cubic AlP (110) surface, 7.8-Å-thick slab
functional: HSE06@PBE
calculated E_gap: 2.18 eV
experiment: bulk AlP (F-43m): band gap = 2.52 eV (0 K, indirect)

MoN2W (space group P3m1)
functional: DFT (PBE)
lattice constant a: 2.938 Å
c-axis lattice parameter: 6.358 Å
crystal density: 10.75 g cm⁻³
nearest-neighbor distance averaged over all atoms: 1.994 Å
shortest interatomic distance d_min: 1.986 Å